ZrSHCl (#160)
functional: HSE06+D3(BJ)
formation energy per atom: -1.6 eV atom⁻¹

BiVF6 (#148)
functional: HSE06 hybrid DFT
remark: doubtful: it includes the strain energy of another functional's geometry
formation energy per atom: -2.9 eV atom⁻¹

C18H12N2S2 (P-1)
functional: rVV10
formation energy per atom: -0.1 eV atom⁻¹

Li4AlGa3O8 (#1)
functional: r2SCAN+rVV10
remark: doubtful: it includes the strain energy of another functional's geometry
formation energy per atom: -2.5 eV atom⁻¹

Mn2CoGe (#216)
functional: r2SCAN-L
remark: doubtful
formation energy per atom: -0.2 eV atom⁻¹

Zr6PtSn (#200)
functional: AM05
formation energy per atom: -0.5 eV atom⁻¹

InSeO3H (#2)
functional: SevenNet-0 (machine-learned potential)
formation energy per atom: -0.8 eV atom⁻¹

Cu3GeTe2 (P63/mmc)
functional: r2SCAN+rVV10
formation energy per atom: 0.0 eV atom⁻¹

V2Mn2C3 (#12)
functional: DFT (PBEsol)
formation energy per atom: -0.3 eV atom⁻¹

PdAuIn (#74)
functional: SCAN+rVV10
remark: doubtful: it includes the strain energy of another functional's geometry
formation energy per atom: -0.3 eV atom⁻¹

Cd4Mg3S2Se5 (#160)
functional: DFT (PBEsol)
formation energy per atom: -0.8 eV atom⁻¹

Ti6MoCu (#47)
functional: HSE06 hybrid DFT
formation energy per atom: 0.0 eV atom⁻¹

MnCr2GeS6 (#146), R3 ordered phase, 38% dissimilar pairs
functional: r2SCAN-L
remark: doubtful: it includes the strain energy of another functional's geometry
formation energy per atom: -0.7 eV atom⁻¹

Hf3TiS4Se4 (#164)
functional: HSE06+D3(BJ)
remark: doubtful: it includes the strain energy of another functional's geometry
formation energy per atom: -1.6 eV atom⁻¹

AuSi4P2 (#12)
functional: SevenNet-0 (machine-learned potential)
formation energy per atom: 0.0 eV atom⁻¹

HgGaAlSe3Te (P1)
functional: DFT-LDA
remark: doubtful: it includes the strain energy of another functional's geometry
formation energy per atom: -0.5 eV atom⁻¹

MgHgSn2O6 (#146)
functional: vdW-DF-C09
remark: doubtful: it includes the strain energy of another functional's geometry
formation energy per atom: -1.7 eV atom⁻¹

Hf2VWNi2Si6 (Cm)
functional: SevenNet-0 (machine-learned potential)
remark: doubtful: it relaxed to a cell whose proportions differ from the given one's by over 8%
formation energy per atom: -0.5 eV atom⁻¹

double perovskite Ba2ZnMoO6
functional: HSE06 hybrid DFT
formation energy per atom: -2.4 eV atom⁻¹

CrPt2 (#71)
functional: r2SCAN+rVV10
remark: not the ground state; doubtful
formation energy per atom: -0.1 eV atom⁻¹

W2AuAl (I4/mmm)
functional: r2SCAN meta-GGA
formation energy per atom: 0.2 eV atom⁻¹

GeZr3SnO10 (#160)
functional: DFT (PBEsol)
formation energy per atom: -2.6 eV atom⁻¹

HfTi2Se6 (#12)
functional: r2SCAN+rVV10
formation energy per atom: -1.4 eV atom⁻¹

Cu2ZnGeS4 (copper zinc germanium sulfide) (#40)
functional: HSE06 hybrid DFT
remark: doubtful: it includes the strain energy of another functional's geometry
formation energy per atom: -0.4 eV atom⁻¹

Hf2V3Co (#166)
functional: SCAN+rVV10
remark: doubtful: it includes the strain energy of another functional's geometry
formation energy per atom: -0.2 eV atom⁻¹

NaYSn2O6 (#123)
functional: r2SCAN meta-GGA
formation energy per atom: -2.3 eV atom⁻¹

Zr5Pt4Au (#123)
functional: PET-OMat-S (machine-learned potential)
formation energy per atom: -0.8 eV atom⁻¹

InAl3BN5 (#8)
functional: DFT (PBEsol)
formation energy per atom: -1.0 eV atom⁻¹

LiCr2IO6 (R3)
functional: BEEF-vdW
remark: doubtful: it includes the strain energy of another functional's geometry
formation energy per atom: -1.4 eV atom⁻¹

Pt2AgSn4 (#166)
functional: PET-MAD-S 1.6 (machine-learned potential)
formation energy per atom: -0.4 eV atom⁻¹

AlSr2NbO6 (#123)
functional: MACE-MPA-0 (machine-learned potential)
formation energy per atom: -3.1 eV atom⁻¹

Ta2VWC3 (#8)
functional: PET-OMat-S (machine-learned potential)
formation energy per atom: -0.5 eV atom⁻¹